formula & space group & case & method & remark & substitution energy [eV] \\
\hline
AgSc$_5$Se$_8$ & I-4m2, no. 119 & Lu replacing Sc (4-fold site), 1 in every 10 substituted & DFT-r2SCAN & - & -0.25 \\
TaTe$_4$ & C2/c, no. 15 & Ag replacing Ta, 1 in every 6 substituted & DFT-HSE06 & doubtful & 2.09 \\
Ta$_2$Hf$_2$CN$_3$ & P-3m1, no. 164 & Mo replacing Ta, 1 in every 8 substituted & MACE-MPA-0 (machine-learned potential) & - & 1.53 \\
RuTaP & Pnma, no. 62 & Ir replacing Ru, 1 in every 8 substituted & OFR2 & doubtful: it includes the strain energy of another functional's geometry & 0.22 \\
RuSi4P4 & P1 & Pb substituting for Si (site 2 of 4), 1 in 16 & DFT-HSE06 & doubtful: it includes the strain energy of another functional's geometry & 1.89 \\
AlPt$_7$ & Fm-3m, no. 225 & Hg replacing Al, 1 in every 4 substituted & MACE-MPA-0 (machine-learned potential) & - & 2.67 \\
MgCa$_2$Ba & C2/m, no. 12 & La replacing Ba, 1 in every 8 substituted & DFT-HSE06 & - & -0.15 \\
beta-TaNO & - & Y replacing Ta, 1 in every 8 substituted & optB86b-vdW & doubtful: it includes the strain energy of another functional's geometry & 1.88 \\
CaCuSn & P4/nmm & Ni substituting for Cu, 1 in 8 & r2SCAN+rVV10 & - & 0.01 \\
SrWO4 & C2/c & Lu substituting for Sr, 1 in 4 & MS-B86bl & doubtful: it includes the strain energy of another functional's geometry & 1.55 \\
Hg$_3$SSe$_2$ & Cc, no. 9 & In replacing Hg (site 3 of 3), 1 in every 18 substituted & DFT-PBEsol & doubtful & -0.42 \\
PtY$_6$Te$_3$S$_2$ & C2/m, no. 12 & Br replacing S, 1 in every 8 substituted & PET-OMAD-S (machine-learned potential) & - & 1.68 \\